Computed values

rhombohedral ZnAlPSe (space group R3m), n-type conduction
functional: HSE06+SOC
absolute Seebeck coefficient S(T = 900 K) at doping level N = 1e+18 cm⁻³: -624 μV/K
absolute Seebeck coefficient S(T = 900 K) at doping level N = 1e+19 cm⁻³: -427 μV/K
absolute Seebeck coefficient S(T = 900 K) at doping level N = 1e+20 cm⁻³: -238 μV/K
absolute Seebeck coefficient S(T = 900 K) at doping level N = 1e+21 cm⁻³: -103 μV/K

orthorhombic Y3Pd2Si3 (space group Cmcm), positive charge carriers (holes)
functional: HSE06+SOC
absolute Seebeck coefficient S(T = 900 K) at doping level N = 1e+18 cm⁻³: 11 μV/K
absolute Seebeck coefficient S(T = 900 K) at doping level N = 1e+19 cm⁻³: 11 μV/K
absolute Seebeck coefficient S(T = 900 K) at doping level N = 1e+20 cm⁻³: 11 μV/K
absolute Seebeck coefficient S(T = 900 K) at doping level N = 1e+21 cm⁻³: 12 μV/K

triclinic Ag2CuPO4 (space group P1), positive charge carriers (holes)
functional: r2SCAN+SOC
remark: The undoped crystal's own electrons and holes change the coefficient by 10 μV/K or more up to 10¹⁹ per cm³ at 600 K and up to 10²⁰ at 900 K, and the second set's often at heavier doping and lower temperature too. Those values, of which some even have their sign reversed, hang on the gap, and on giving electrons and holes the same relaxation time. r2SCAN usually makes a gap too narrow. HSE06 gives these bands a gap of 1.60 eV
absolute Seebeck coefficient S(T = 900 K) at doping level N = 1e+18 cm⁻³: -270 μV/K
absolute Seebeck coefficient S(T = 900 K) at doping level N = 1e+19 cm⁻³: -9 μV/K
absolute Seebeck coefficient S(T = 900 K) at doping level N = 1e+20 cm⁻³: 384 μV/K
absolute Seebeck coefficient S(T = 900 K) at doping level N = 1e+21 cm⁻³: 209 μV/K

monoclinic silver metaborate (AgBO2) (space group C2/c), positive charge carriers (holes)
functional: HSE06+SOC
absolute Seebeck coefficient S(T = 900 K) at doping level N = 1e+18 cm⁻³: 797 μV/K
absolute Seebeck coefficient S(T = 900 K) at doping level N = 1e+19 cm⁻³: 599 μV/K
absolute Seebeck coefficient S(T = 900 K) at doping level N = 1e+20 cm⁻³: 401 μV/K
absolute Seebeck coefficient S(T = 900 K) at doping level N = 1e+21 cm⁻³: 211 μV/K

monoclinic ordered Sb2Te1.5Se1.5 (space group Cm), n-type conduction
functional: r2SCAN+SOC
remark: The undoped crystal's own electrons and holes change the coefficient by 10 μV/K or more up to 10¹⁸ per cm³ at 300 K, up to 10¹⁹ at 600 K and up to 10¹⁹ at 900 K, and the second set's often at heavier doping and lower temperature too. Those values, of which some even have their sign reversed, hang on the gap, and on giving electrons and holes the same relaxation time. r2SCAN usually makes a gap too narrow. HSE06 gives these bands a gap of 0.06 eV
absolute Seebeck coefficient S(T = 900 K) at doping level N = 1e+18 cm⁻³: 29 μV/K
absolute Seebeck coefficient S(T = 900 K) at doping level N = 1e+19 cm⁻³: -44 μV/K
absolute Seebeck coefficient S(T = 900 K) at doping level N = 1e+20 cm⁻³: -156 μV/K

chalcopyrite In0.5Ga0.5Sb, n-type conduction
functional: r2SCAN+SOC
remark: The undoped crystal's own electrons and holes change the coefficient by 10 μV/K or more up to 10¹⁸ per cm³ at 600 K and up to 10¹⁹ at 900 K, and the second set's often at heavier doping and lower temperature too. Those values hang on the gap, and on giving electrons and holes the same relaxation time. r2SCAN usually makes a gap too narrow. HSE06 gives these bands a gap of 0.39 eV
absolute Seebeck coefficient S(T = 900 K) at doping level N = 1e+18 cm⁻³: -146 μV/K
absolute Seebeck coefficient S(T = 900 K) at doping level N = 1e+19 cm⁻³: -213 μV/K
absolute Seebeck coefficient S(T = 900 K) at doping level N = 1e+20 cm⁻³: -170 μV/K

calcite-type scandium borate, positive charge carriers (holes)
functional: HSE06+SOC
absolute Seebeck coefficient S(T = 900 K) at doping level N = 1e+18 cm⁻³: 899 μV/K
absolute Seebeck coefficient S(T = 900 K) at doping level N = 1e+19 cm⁻³: 700 μV/K
absolute Seebeck coefficient S(T = 900 K) at doping level N = 1e+20 cm⁻³: 502 μV/K
absolute Seebeck coefficient S(T = 900 K) at doping level N = 1e+21 cm⁻³: 304 μV/K

orthorhombic mercury(II) hydroxide fluoride (Hg(OH)F) (space group P212121), positive charge carriers (holes)
functional: r2SCAN+SOC
absolute Seebeck coefficient S(T = 900 K) at doping level N = 1e+18 cm⁻³: 797 μV/K
absolute Seebeck coefficient S(T = 900 K) at doping level N = 1e+19 cm⁻³: 599 μV/K
absolute Seebeck coefficient S(T = 900 K) at doping level N = 1e+20 cm⁻³: 401 μV/K
absolute Seebeck coefficient S(T = 900 K) at doping level N = 1e+21 cm⁻³: 207 μV/K

orthorhombic BaBe2(BO3)2 (space group Fddd), n-type conduction
functional: r2SCAN+SOC
absolute Seebeck coefficient S(T = 900 K) at doping level N = 1e+18 cm⁻³: -656 μV/K
absolute Seebeck coefficient S(T = 900 K) at doping level N = 1e+19 cm⁻³: -459 μV/K
absolute Seebeck coefficient S(T = 900 K) at doping level N = 1e+20 cm⁻³: -272 μV/K
absolute Seebeck coefficient S(T = 900 K) at doping level N = 1e+21 cm⁻³: -116 μV/K

monoclinic C2H10Li2N2O8S2 (space group C2/c), positive charge carriers (holes)
functional: r2SCAN+SOC
remark: The holes are so heavy that they may hop rather than move in bands, which the calculation assumes
absolute Seebeck coefficient S(T = 900 K) at doping level N = 1e+18 cm⁻³: 917 μV/K
absolute Seebeck coefficient S(T = 900 K) at doping level N = 1e+19 cm⁻³: 719 μV/K
absolute Seebeck coefficient S(T = 900 K) at doping level N = 1e+20 cm⁻³: 520 μV/K
absolute Seebeck coefficient S(T = 900 K) at doping level N = 1e+21 cm⁻³: 321 μV/K

orthorhombic BaAl4O7 (space group Pnma), n-type conduction
functional: r2SCAN+SOC
absolute Seebeck coefficient S(T = 900 K) at doping level N = 1e+18 cm⁻³: -528 μV/K
absolute Seebeck coefficient S(T = 900 K) at doping level N = 1e+19 cm⁻³: -332 μV/K
absolute Seebeck coefficient S(T = 900 K) at doping level N = 1e+20 cm⁻³: -151 μV/K

monoclinic YAgW2O8 (space group C2/m), n-type conduction
functional: r2SCAN+SOC
absolute Seebeck coefficient S(T = 900 K) at doping level N = 1e+18 cm⁻³: -789 μV/K
absolute Seebeck coefficient S(T = 900 K) at doping level N = 1e+19 cm⁻³: -591 μV/K
absolute Seebeck coefficient S(T = 900 K) at doping level N = 1e+20 cm⁻³: -392 μV/K
absolute Seebeck coefficient S(T = 900 K) at doping level N = 1e+21 cm⁻³: -192 μV/K

orthorhombic vanadyl arsenate (VO(AsO4)) (space group Pnma), n-type conduction
functional: HSE06+SOC
remark: The electrons are so heavy that they may hop rather than move in bands, which the calculation assumes
absolute Seebeck coefficient S(T = 900 K) at doping level N = 1e+18 cm⁻³: -805 μV/K
absolute Seebeck coefficient S(T = 900 K) at doping level N = 1e+19 cm⁻³: -607 μV/K
absolute Seebeck coefficient S(T = 900 K) at doping level N = 1e+20 cm⁻³: -408 μV/K
absolute Seebeck coefficient S(T = 900 K) at doping level N = 1e+21 cm⁻³: -210 μV/K

triclinic AgC3N2H6S (space group P-1), n-type conduction
functional: HSE06+SOC
absolute Seebeck coefficient S(T = 900 K) at doping level N = 1e+18 cm⁻³: -668 μV/K
absolute Seebeck coefficient S(T = 900 K) at doping level N = 1e+19 cm⁻³: -470 μV/K
absolute Seebeck coefficient S(T = 900 K) at doping level N = 1e+20 cm⁻³: -274 μV/K
absolute Seebeck coefficient S(T = 900 K) at doping level N = 1e+21 cm⁻³: -96 μV/K

tetragonal Ga2MoO6 (space group P42/mnm), positive charge carriers (holes)
functional: r2SCAN+SOC
remark: The undoped crystal's own electrons and holes change the coefficient by 10 μV/K or more up to 10¹⁸ per cm³ at 900 K, and the second set's often at heavier doping and lower temperature too. Those values hang on the gap, and on giving electrons and holes the same relaxation time. r2SCAN usually makes a gap too narrow. HSE06 gives these bands a gap of 2.00 eV
absolute Seebeck coefficient S(T = 900 K) at doping level N = 1e+18 cm⁻³: 452 μV/K
absolute Seebeck coefficient S(T = 900 K) at doping level N = 1e+19 cm⁻³: 512 μV/K
absolute Seebeck coefficient S(T = 900 K) at doping level N = 1e+20 cm⁻³: 320 μV/K
absolute Seebeck coefficient S(T = 900 K) at doping level N = 1e+21 cm⁻³: 147 μV/K

monoclinic Ca2MgMoO6 (space group P21/c), positive charge carriers (holes)
functional: HSE06+SOC
remark: The holes are so heavy that they may hop rather than move in bands, which the calculation assumes
absolute Seebeck coefficient S(T = 900 K) at doping level N = 1e+18 cm⁻³: 937 μV/K
absolute Seebeck coefficient S(T = 900 K) at doping level N = 1e+19 cm⁻³: 739 μV/K
absolute Seebeck coefficient S(T = 900 K) at doping level N = 1e+20 cm⁻³: 541 μV/K
absolute Seebeck coefficient S(T = 900 K) at doping level N = 1e+21 cm⁻³: 344 μV/K

Mg3HgS4 (space group P-43m), holes
functional: HSE06+SOC
absolute Seebeck coefficient S(T = 900 K) at doping level N = 1e+18 cm⁻³: 823 μV/K
absolute Seebeck coefficient S(T = 900 K) at doping level N = 1e+19 cm⁻³: 625 μV/K
absolute Seebeck coefficient S(T = 900 K) at doping level N = 1e+20 cm⁻³: 427 μV/K
absolute Seebeck coefficient S(T = 900 K) at doping level N = 1e+21 cm⁻³: 233 μV/K

beta-zirconium diiodide, positive charge carriers (holes)
functional: r2SCAN+SOC
remark: The undoped crystal's own electrons and holes change the coefficient by 10 μV/K or more up to 10¹⁸ per cm³ at 300 K, up to 10²⁰ at 600 K and up to 10²⁰ at 900 K, and the second set's often at heavier doping and lower temperature too. Those values, of which some even have their sign reversed, hang on the gap, and on giving electrons and holes the same relaxation time. r2SCAN usually makes a gap too narrow. HSE06 gives these bands a gap of 0.65 eV
absolute Seebeck coefficient S(T = 900 K) at doping level N = 1e+18 cm⁻³: -33 μV/K
absolute Seebeck coefficient S(T = 900 K) at doping level N = 1e+19 cm⁻³: -16 μV/K
absolute Seebeck coefficient S(T = 900 K) at doping level N = 1e+20 cm⁻³: 114 μV/K
absolute Seebeck coefficient S(T = 900 K) at doping level N = 1e+21 cm⁻³: 129 μV/K

tetragonal NaAlSe2 (space group I4/mcm), n-type conduction
functional: r2SCAN+SOC
absolute Seebeck coefficient S(T = 900 K) at doping level N = 1e+18 cm⁻³: -446 μV/K
absolute Seebeck coefficient S(T = 900 K) at doping level N = 1e+19 cm⁻³: -254 μV/K
absolute Seebeck coefficient S(T = 900 K) at doping level N = 1e+20 cm⁻³: -108 μV/K

monoclinic lutetium niobate (LuNbO4) (space group P2/c), n-type conduction
functional: r2SCAN+SOC
absolute Seebeck coefficient S(T = 900 K) at doping level N = 1e+18 cm⁻³: -823 μV/K
absolute Seebeck coefficient S(T = 900 K) at doping level N = 1e+19 cm⁻³: -624 μV/K
absolute Seebeck coefficient S(T = 900 K) at doping level N = 1e+20 cm⁻³: -426 μV/K
absolute Seebeck coefficient S(T = 900 K) at doping level N = 1e+21 cm⁻³: -232 μV/K

SmAgPb (space group P63mc), electrons
functional: r2SCAN+SOC
remark: The undoped crystal's own electrons and holes change the coefficient by 10 μV/K or more up to 10²¹ per cm³ at 300 K, up to 10²¹ at 600 K and up to 10²¹ at 900 K, and the second set's often at heavier doping and lower temperature too. Those values hang on the overlap, and on giving electrons and holes the same relaxation time. r2SCAN can close a real gap. In the DFT code and without spin-orbit coupling, HSE06 gives these bands no gap
absolute Seebeck coefficient S(T = 900 K) at doping level N = 1e+18 cm⁻³: -32 μV/K
absolute Seebeck coefficient S(T = 900 K) at doping level N = 1e+19 cm⁻³: -33 μV/K
absolute Seebeck coefficient S(T = 900 K) at doping level N = 1e+20 cm⁻³: -36 μV/K
absolute Seebeck coefficient S(T = 900 K) at doping level N = 1e+21 cm⁻³: -48 μV/K

BiRhSe (space group P213), holes
functional: HSE06+SOC
absolute Seebeck coefficient S(T = 900 K) at doping level N = 1e+18 cm⁻³: 142 μV/K
absolute Seebeck coefficient S(T = 900 K) at doping level N = 1e+19 cm⁻³: 266 μV/K
absolute Seebeck coefficient S(T = 900 K) at doping level N = 1e+20 cm⁻³: 275 μV/K
absolute Seebeck coefficient S(T = 900 K) at doping level N = 1e+21 cm⁻³: 112 μV/K

LiHF2 (space group R-3m), electrons
functional: r2SCAN+SOC
absolute Seebeck coefficient S(T = 900 K) at doping level N = 1e+18 cm⁻³: -599 μV/K
absolute Seebeck coefficient S(T = 900 K) at doping level N = 1e+19 cm⁻³: -402 μV/K
absolute Seebeck coefficient S(T = 900 K) at doping level N = 1e+20 cm⁻³: -211 μV/K
absolute Seebeck coefficient S(T = 900 K) at doping level N = 1e+21 cm⁻³: -69 μV/K

monoclinic Ba2Mg2As2O (space group C2/m), n-type conduction
functional: r2SCAN+SOC
absolute Seebeck coefficient S(T = 900 K) at doping level N = 1e+18 cm⁻³: -537 μV/K
absolute Seebeck coefficient S(T = 900 K) at doping level N = 1e+19 cm⁻³: -341 μV/K
absolute Seebeck coefficient S(T = 900 K) at doping level N = 1e+20 cm⁻³: -165 μV/K
absolute Seebeck coefficient S(T = 900 K) at doping level N = 1e+21 cm⁻³: -81 μV/K

tetragonal Hf2Ni2AlSb (space group I-42d), n-type conduction
functional: r2SCAN+SOC
remark: The undoped crystal's own electrons and holes change the coefficient by 10 μV/K or more up to 10¹⁸ per cm³ at 600 K and up to 10¹⁹ at 900 K, and the second set's often at heavier doping and lower temperature too. Those values hang on the gap, and on giving electrons and holes the same relaxation time. HSE06 gives these bands a gap of 0.59 eV
absolute Seebeck coefficient S(T = 900 K) at doping level N = 1e+18 cm⁻³: -275 μV/K
absolute Seebeck coefficient S(T = 900 K) at doping level N = 1e+19 cm⁻³: -341 μV/K
absolute Seebeck coefficient S(T = 900 K) at doping level N = 1e+20 cm⁻³: -299 μV/K
absolute Seebeck coefficient S(T = 900 K) at doping level N = 1e+21 cm⁻³: -129 μV/K

SrAu2GeSe4 (space group I222), holes
functional: HSE06+SOC
absolute Seebeck coefficient S(T = 900 K) at doping level N = 1e+18 cm⁻³: 550 μV/K
absolute Seebeck coefficient S(T = 900 K) at doping level N = 1e+19 cm⁻³: 356 μV/K
absolute Seebeck coefficient S(T = 900 K) at doping level N = 1e+20 cm⁻³: 170 μV/K

trigonal WMo2Te2Se4 (space group P3m1), positive charge carriers (holes)
functional: HSE06+SOC
absolute Seebeck coefficient S(T = 900 K) at doping level N = 1e+18 cm⁻³: -126 μV/K
absolute Seebeck coefficient S(T = 900 K) at doping level N = 1e+19 cm⁻³: 406 μV/K
absolute Seebeck coefficient S(T = 900 K) at doping level N = 1e+20 cm⁻³: 300 μV/K
absolute Seebeck coefficient S(T = 900 K) at doping level N = 1e+21 cm⁻³: 116 μV/K

rhombohedral Al2(CN2)3 (space group R-3c), positive charge carriers (holes)
functional: HSE06+SOC
absolute Seebeck coefficient S(T = 900 K) at doping level N = 1e+18 cm⁻³: 821 μV/K
absolute Seebeck coefficient S(T = 900 K) at doping level N = 1e+19 cm⁻³: 622 μV/K
absolute Seebeck coefficient S(T = 900 K) at doping level N = 1e+20 cm⁻³: 424 μV/K
absolute Seebeck coefficient S(T = 900 K) at doping level N = 1e+21 cm⁻³: 227 μV/K

Ge8Se7S (space group P-1), electrons
functional: HSE06+SOC
absolute Seebeck coefficient S(T = 900 K) at doping level N = 1e+18 cm⁻³: -672 μV/K
absolute Seebeck coefficient S(T = 900 K) at doping level N = 1e+19 cm⁻³: -474 μV/K
absolute Seebeck coefficient S(T = 900 K) at doping level N = 1e+20 cm⁻³: -278 μV/K
absolute Seebeck coefficient S(T = 900 K) at doping level N = 1e+21 cm⁻³: -93 μV/K

defect chalcopyrite cadmium gallium telluride, positive charge carriers (holes)
functional: HSE06+SOC
absolute Seebeck coefficient S(T = 900 K) at doping level N = 1e+18 cm⁻³: 632 μV/K
absolute Seebeck coefficient S(T = 900 K) at doping level N = 1e+19 cm⁻³: 435 μV/K
absolute Seebeck coefficient S(T = 900 K) at doping level N = 1e+20 cm⁻³: 250 μV/K
absolute Seebeck coefficient S(T = 900 K) at doping level N = 1e+21 cm⁻³: 101 μV/K

rhombohedral SrGa2Sb2O7 (space group R32), positive charge carriers (holes)
functional: r2SCAN+SOC
absolute Seebeck coefficient S(T = 900 K) at doping level N = 1e+18 cm⁻³: 824 μV/K
absolute Seebeck coefficient S(T = 900 K) at doping level N = 1e+19 cm⁻³: 626 μV/K
absolute Seebeck coefficient S(T = 900 K) at doping level N = 1e+20 cm⁻³: 428 μV/K
absolute Seebeck coefficient S(T = 900 K) at doping level N = 1e+21 cm⁻³: 231 μV/K

SiTe (space group Cmc21), electrons
functional: r2SCAN+SOC
remark: The undoped crystal's own electrons and holes change the coefficient by 10 μV/K or more up to 10¹⁸ per cm³ at 600 K and up to 10¹⁹ at 900 K, and the second set's often at heavier doping and lower temperature too. Those values hang on the gap, and on giving electrons and holes the same relaxation time. r2SCAN usually makes a gap too narrow. HSE06 gives these bands a gap of 0.91 eV
absolute Seebeck coefficient S(T = 900 K) at doping level N = 1e+18 cm⁻³: -206 μV/K
absolute Seebeck coefficient S(T = 900 K) at doping level N = 1e+19 cm⁻³: -326 μV/K
absolute Seebeck coefficient S(T = 900 K) at doping level N = 1e+20 cm⁻³: -184 μV/K
absolute Seebeck coefficient S(T = 900 K) at doping level N = 1e+21 cm⁻³: -90 μV/K